Computed values

Q: What does r²SCAN give for an O vacancy binding two H atoms in amorphous In-Ga-Zn-O (In:Ga:Zn = 2:3:1) (remark: a learned potential made the glass; not checked against measurements)?
A: The site-to-site standard deviation of the lowest single-hop barrier from two metal-bound H atoms to one metal-bound H and a hydroxyl group in charge state 0 is 0.60 eV.

Q: What does r²SCAN give for a V_O filled by two H in amorphous Ga-Zn-O, Ga:Zn = 2:1 (remark: a learned potential made the glass; not checked against measurements)?
A: The standard deviation over sites of the lowest single-hop migration barrier for H moving between metal atoms, charge state 0 is 0.24 eV, the standard deviation σ over sites of the smallest single-jump barrier from two H on metal atoms to molecular H₂ in the 0 charge state is 0.27 eV and the site-to-site standard deviation of the lowest single-hop barrier from two metal-bound H atoms to one metal-bound H and a hydroxyl group in charge state 0 is 0.40 eV.

Task: estimate the r²SCAN result for V_O defect in amorphous In-Ga oxide, In/Ga = 1/1 (remark: a learned potential made the glass; not checked against measurements).
Answer: σ over sites of the lowest single-hop barrier for vacancy migration, charge +2 0.28 eV

Q: What does HISS give for a V_O filled by two H in amorphous In-Zn-O, In:Zn = 5:1 (remark: a learned potential made the glass; not checked against measurements)?
A: The standard deviation over sites of the lowest single-hop migration barrier for H moving between metal atoms, charge state 0 is 0.24 eV.

Task: estimate the HSE result for a V_O filled by two H in amorphous Ga-Zn-O, Ga:Zn = 5:1 (remark: a learned potential made the glass; not checked against measurements).
Answer: standard deviation over sites of the lowest single-hop migration barrier for H moving between metal atoms, charge state 0 0.28 eV, site-to-site standard deviation of the lowest single-hop barrier from two metal-bound H atoms to one metal-bound H and a hydroxyl group in charge state 0 0.28 eV and standard deviation σ over sites of the smallest single-jump barrier from two H on metal atoms to molecular H₂ in the 0 charge state 0.29 eV

Q: What does HISS give for H_i in a-Ga-Zn-O (Ga:Zn = 1:5) (remark: a learned potential made the glass; not checked against measurements)?
A: The standard deviation across sites of the minimum activation energy for a single proton jump to another O, in the +1 charge state is 0.29 eV and the standard deviation over sites of the lowest single-hop migration barrier for H moving between metal atoms, charge state -1 is 0.38 eV.

Task: estimate the HSE06 (relaxed in HSE06) result for an O vacancy binding two H atoms in amorphous In-Ga-Zn-O (In:Ga:Zn = 10:1:1) (remark: a learned potential made the glass; not checked against measurements; a larger cell would probably lower r2SCAN's barrier at most sites).
Answer: standard deviation σ over sites of the smallest single-jump barrier from two H on metal atoms to molecular H₂ in the 0 charge state 0.32 eV

Q: What does HSE give for an O vacancy binding two H atoms in amorphous In-Ga-Zn-O (In:Ga:Zn = 1:1:4) (remark: a learned potential made the glass; not checked against measurements)?
A: The site-to-site standard deviation of the lowest single-hop barrier from two metal-bound H atoms to one metal-bound H and a hydroxyl group in charge state 0 is 0.17 eV and the standard deviation over sites of the lowest single-hop migration barrier for H moving between metal atoms, charge state 0 is 0.47 eV.

Q: What does HSE06 (relaxed in HSE06) give for an O vacancy binding two H atoms in amorphous In-Ga-Zn-O (In:Ga:Zn = 1:2:1) (remark: a learned potential made the glass; not checked against measurements; a larger cell would probably lower r2SCAN's barrier at some sites)?
A: The standard deviation σ over sites of the smallest single-jump barrier from two H on metal atoms to molecular H₂ in the 0 charge state is 0.24 eV.

Task: estimate the HISS result for interstitial H in amorphous In-Ga-Zn oxide (In:Ga:Zn = 5:1:6) (remark: a learned potential made the glass; not checked against measurements; in r2SCAN it would probably ionise first at some sites).
Answer: standard deviation over sites of the lowest single-hop migration barrier for H moving between metal atoms, charge state -1 0.44 eV

Q: What does DD-PBE0 give for a V_O filled by two H in amorphous Ga-Zn-O, Ga:Zn = 1:2 (remark: a learned potential made the glass; not checked against measurements)?
A: The standard deviation over sites of the lowest single-hop migration barrier for H moving between metal atoms, charge state 0 is 0.33 eV, the site-to-site standard deviation of the lowest single-hop barrier from two metal-bound H atoms to one metal-bound H and a hydroxyl group in charge state 0 is 0.34 eV and the standard deviation σ over sites of the smallest single-jump barrier from two H on metal atoms to molecular H₂ in the 0 charge state is 0.45 eV.

Task: estimate the HSE06 (relaxed in HSE06) result for an O vacancy binding two H atoms in amorphous In-Ga-Zn-O (In:Ga:Zn = 4:1:1) (remark: a learned potential made the glass; not checked against measurements; in r2SCAN it would probably ionise first at some sites; a larger cell would probably lower r2SCAN's barrier at most sites).
Answer: standard deviation σ over sites of the smallest single-jump barrier from two H on metal atoms to molecular H₂ in the 0 charge state 0.53 eV

Task: estimate the HSE06 (relaxed in HSE06) result for an O vacancy occupied by a single H atom in amorphous In-Ga-Zn-O (In:Ga:Zn = 1:4:1) (remark: a learned potential made the glass; not checked against measurements).
Answer: inter-site standard deviation of the lowest single-step barrier, metal-bound H to hydroxyl, charge +1 0.16 eV and standard deviation over sites of the lowest single-hop migration barrier for H moving between metal atoms, charge state +1 0.75 eV

Q: What does HSE give for interstitial H in amorphous In-Ga-Zn-O with an In:Ga:Zn atomic ratio of 3:1:2 (remark: a learned potential made the glass; not checked against measurements)?
A: The standard deviation across sites of the minimum activation energy for a single proton jump to another O, in the +1 charge state is 0.22 eV.

Task: estimate the HSE result for interstitial H in amorphous In-Ga-Zn-O with an In:Ga:Zn atomic ratio of 3:1:1 (remark: a learned potential made the glass; not checked against measurements; only 6 of 32 sites gave a value; a larger cell would probably lower r2SCAN's barrier at most sites).
Answer: inter-site standard deviation of the lowest single-step barrier, metal-bound H to hydroxyl, charge -1 0.30 eV

Q: What does HISS give for V_O + 2H defect complex in low-density amorphous InGaZnO₄ (4.75 g cm⁻³) (remark: a learned potential made the glass; not checked against measurements; a larger cell would probably lower r2SCAN's barrier at some sites)?
A: The standard deviation σ over sites of the smallest single-jump barrier from two H on metal atoms to molecular H₂ in the 0 charge state is 0.30 eV and the site-to-site standard deviation of the lowest single-hop barrier from two metal-bound H atoms to one metal-bound H and a hydroxyl group in charge state 0 is 0.47 eV.

Q: What does HISS give for interstitial H in amorphous In-Ga-Zn-O with an In:Ga:Zn atomic ratio of 2:1:3 (remark: a learned potential made the glass; not checked against measurements)?
A: The standard deviation across sites of the minimum activation energy for a single proton jump to another O, in the +1 charge state is 0.25 eV.

Q: What does HISS give for an O vacancy occupied by a single H atom in amorphous In-Ga-Zn-O (In:Ga:Zn = 1:3:2) (remark: a learned potential made the glass; not checked against measurements)?
A: The inter-site standard deviation of the lowest single-step barrier, metal-bound H to hydroxyl, charge +1 is 0.26 eV and the standard deviation over sites of the lowest single-hop migration barrier for H moving between metal atoms, charge state +1 is 0.87 eV.

Task: estimate the HSE06 (relaxed in HSE06) result for V_O defect in amorphous In-Ga oxide, In/Ga = 1/2 (remark: a learned potential made the glass; not checked against measurements).
Answer: σ over sites of the lowest single-hop barrier for vacancy migration, charge +2 0.46 eV

Q: What does HISS give for a V_O filled by two H in amorphous In-Ga-O, In:Ga = 2:1 (remark: a learned potential made the glass; not checked against measurements; only 4 of 8 sites gave a value; in r2SCAN it would probably ionise first at some sites)?
A: The site-to-site standard deviation of the lowest single-hop barrier from two metal-bound H atoms to one metal-bound H and a hydroxyl group in charge state 0 is 0.42 eV.

Task: estimate the DD-PBE0 result for an O vacancy holding one H in amorphous In-Ga-Zn oxide (In:Ga:Zn = 1:3:6) (remark: a learned potential made the glass; not checked against measurements).
Answer: inter-site standard deviation of the lowest single-step barrier, metal-bound H to hydroxyl, charge +1 0.33 eV and standard deviation over sites of the lowest single-hop migration barrier for H moving between metal atoms, charge state +1 0.58 eV

Q: What does HSE06 (relaxed in HSE06) give for H_i in a-Ga-Zn-O (Ga:Zn = 1:1) (remark: a learned potential made the glass; not checked against measurements)?
A: The standard deviation across sites of the minimum activation energy for a single proton jump to another O, in the +1 charge state is 0.29 eV.

Task: estimate the HSE06 (relaxed in HSE06) result for V_O defect in amorphous In-Zn oxide, In/Zn = 1/2 (remark: a learned potential made the glass; not checked against measurements).
Answer: σ over sites of the lowest single-hop barrier for vacancy migration, charge +2 0.26 eV

Task: estimate the HSE result for interstitial H in amorphous In-Ga-Zn oxide (In:Ga:Zn = 4:2:3) (remark: a learned potential made the glass; not checked against measurements; in r2SCAN it would probably ionise first at some sites).
Answer: standard deviation over sites of the lowest single-hop migration barrier for H moving between metal atoms, charge state -1 0.44 eV

Task: estimate the HSE result for V_O in a-In₂O₃ (remark: a learned potential made the glass; not checked against measurements).
Answer: σ over sites of the lowest single-hop barrier for vacancy migration, charge +2 0.30 eV

Task: estimate the r²SCAN result for an O vacancy in amorphous In-Ga-Zn oxide (In:Ga:Zn = 1:1:2) (remark: a learned potential made the glass; not checked against measurements).
Answer: σ over sites of the lowest single-hop barrier for vacancy migration, charge +2 0.30 eV

Task: estimate the HISS result for H_i in a-In-Ga-O (In:Ga = 3:1) (remark: a learned potential made the glass; not checked against measurements; in r2SCAN it would probably ionise first at some sites).
Answer: standard deviation over sites of the lowest single-hop migration barrier for H moving between metal atoms, charge state -1 0.41 eV

Q: What does DD-PBE0 give for V_O defect in amorphous In-Zn oxide, In/Zn = 1/1 (remark: a learned potential made the glass; not checked against measurements)?
A: The σ over sites of the lowest single-hop barrier for vacancy migration, charge +2 is 0.39 eV.

Task: estimate the HSE06 (relaxed in HSE06) result for a V_O filled by two H in amorphous In-Zn-O, In:Zn = 1:5 (remark: a learned potential made the glass; not checked against measurements; a larger cell would probably lower r2SCAN's barrier at most sites).
Answer: site-to-site standard deviation of the lowest single-hop barrier from two metal-bound H atoms to one metal-bound H and a hydroxyl group in charge state 0 0.36 eV

Task: estimate the HSE06 (relaxed in HSE06) result for an O vacancy in amorphous In-Zn oxide (In:Zn = 2:1) (remark: a learned potential made the glass; not checked against measurements).
Answer: σ over sites of the lowest single-hop barrier for vacancy migration, charge +2 0.26 eV

Task: estimate the HSE06 (relaxed in HSE06) result for interstitial H in amorphous In-Ga-Zn-O with an In:Ga:Zn atomic ratio of 2:1:1 (remark: a learned potential made the glass; not checked against measurements; only 8 of 32 sites gave a value; in r2SCAN it would probably ionise first at some sites; a larger cell would probably lower r2SCAN's barrier at most sites).
Answer: inter-site standard deviation of the lowest single-step barrier, metal-bound H to hydroxyl, charge -1 0.34 eV